| formula | case | functional | remark | result |
|---|---|---|---|---|
| reaction cyclo[CCCHCHCHCH]* → cyclo[CCCCHCHCH]* + H* on Si-terminated tetragonal WSi2(112) precovered with 14.5 Si per nm² | 1.24 nm² surface supercell | harmonic transition-state theory on rev-vdW-DF2 | this method missed its lab check on clean surfaces' barriers; the surface itself rearranges; the layer rearranges into a lower form than its reference; the barrier may be far too high, as the path may not begin at the reactant's lowest pose; the search may have missed a lower arrangement of the layer | lg(k_rev/s⁻¹) at 300 °C, site-normalised, unit coverages -2.8 |
| surface reaction H₂(ad) → 2 H(ad) on Mo(321) with coadsorbed N(CH₃)₂ (3.6 nm⁻²) | 1.11 nm² surface supercell | harmonic transition-state theory on RPBE//rev-vdW-DF2 | - | lg(k_rev/s⁻¹) at 300 °C, site-normalised, unit coverages 2.3; log10 of the reactive sticking probability at 300 °C, assuming no blocking by the layer -1.4 |
| C₂H₆* dissociation to C₂H₅* + H* at the (100) surface of iridium | - | harmonic transition-state theory on RPBE//rev-vdW-DF2 | - | lg(k_rev/s⁻¹) at 300 °C, site-normalised, unit coverages 7.2; log₁₀ of the surface reaction probability per collision from the gas phase at 300 °C -8.2 |
| the reaction HCOOH* → CHOH* + O* on Rh(111) precovered with 1.9 (Cp) per nm² | 1.57 nm² cell | harmonic transition-state theory on optB88-vdW//rev-vdW-DF2 | the same calculation in rev-vdW-DF2 missed its lab check on clean surfaces' barriers | lg(k_rev/s⁻¹) at 300 °C, site-normalised, unit coverages 6.3 |
| the reaction MoF4* → MoF3* + F* on Si-terminated Mo3Si(110) precovered with 17.7 Si per nm² | 1.35 nm² cell | harmonic transition-state theory on r2SCAN+rVV10//rev-vdW-DF2 | the same calculation in rev-vdW-DF2 missed its lab check on clean surfaces' barriers; an adsorbed state may be short-lived; the surface itself rearranges; the search may have missed a lower arrangement of the layer; no saddle, as the path falls straight to the products | lg(k_rev/s⁻¹) at 300 °C, site-normalised, unit coverages -0.2 |
| O₂(ads) → 2 O(ads) on Ru(101̄5) with 8.9 preadsorbed O atoms per nm² | 1.35 nm² surface supercell | harmonic transition-state theory on optB88-vdW//rev-vdW-DF2 | the same calculation in rev-vdW-DF2 missed its lab check on clean surfaces' barriers; the layer rearranges into a higher form than its reference, and a lower one may exist; the search may have missed a lower arrangement of the layer | lg(k_rev/s⁻¹) at 300 °C, site-normalised, unit coverages -9.2 |
| reaction Si₃H₈* → SiH₃SiH₂SiH₂* + H* on Si-terminated CoSi₂(111) precovered with 6.3 CH₂CHCH₂ per nm² | 1.12 nm² surface supercell | harmonic transition-state theory on rev-vdW-DF2 | this method missed its lab check on clean surfaces' barriers; the surface itself rearranges; the layer rearranges into a higher form than its reference, and a lower one may exist; an adsorbed state may be short-lived; the barrier may be too high, as the path starts above the reactants' lowest state; the search may have missed a lower arrangement of the layer; a lower path may have been missed; only an estimate, as no saddle converged | lg(k_rev/s⁻¹) at 300 °C, site-normalised, unit coverages 10.6 |
| the reaction NiCl2* → NiCl* + Cl* on Al/Ni-terminated NiAl(110) precovered with 7.5 Cl per nm² | 0.94 nm² cell | harmonic transition-state theory on RPBE//rev-vdW-DF2 | the saddle has no imaginary mode on a rigid slab; the layer rearranges into a higher form than its reference, and a lower one may exist | lg(k_rev/s⁻¹) at 300 °C, site-normalised, unit coverages 2.1; log10 of the reactive sticking probability at 300 °C, assuming no blocking by the layer -2.0 |